Calculated properties

r²SCAN+rVV10 gives AlMe2Cl adsorbed on diamond(111), with one H on each top C atom (coverage 1.14 per nm², intact) a d_min(Al_ads···H_surf), nonbonded of 2.56 Å and a largest-magnitude change in Al-Cl bond length on adsorption (signed) of 0.011 Å.

r²SCAN+rVV10 gives AlMe2Cl adsorbed on 4H-SiC(000-1), with one H on each top C atom (not dissociated, surface concentration 1.02E14 cm-2) a d_min(Al_ads···H_surf), nonbonded of 2.85 Å.